WC gives SrMo2O4 [I41/amd] a largest local magnetic moment (spin contribution) of 1.771 Bohr magnetons.